Compound  Symmetry  Theory  Heat of formation [eV/atom]  experiment
Li$_{3}$Sr$_{4}$H$_{12}$ (lithium strontium hydride)  Im-3m  r²SCAN  -0.5  -
Cs$_{9}$Mn$_{5}$F$_{24}$ (cesium manganese fluoride)  P4/mmm  r2SCAN+U  -3.0  -
Cs$_{2}$ClF  R-3m  r2SCAN+rVV10  -2.6  -
Ra$_{2}$PbO$_{4}$ (radium lead oxide)  C2/m  r²SCAN  -2.0  -
CuZnMnVSe$_{4}$  I-4  r2SCAN+rVV10  -0.7  -
KPtAs (potassium platinum arsenide)  P2$_{1}$3  r²SCAN  -0.7  -
GdMgTl intermetallic  P-62m  r²SCAN  -0.4  -
NiPdBi$_{2}$ intermetallic  P-3m1  r²SCAN  -0.1  -
germanium tetrahydride  I4/mmm  r2SCAN+D4  0.4  -
alpha-manganese dioxide  -  HSE  -1.6  MnO2 (pyrolusite, P42/mnm): formation enthalpy = -520.03 kJ/mol, or -1.7966 eV/atom (298 K)
Lu$_{2}$Hf$_{5}$O$_{13}$ (lutetium hafnium oxide)  P1  r2SCANh  -3.9  -
TlLaZrS$_{6}$ (thallium lanthanum zirconium sulfide)  Pmmm  r2SCAN+rVV10  -1.4  -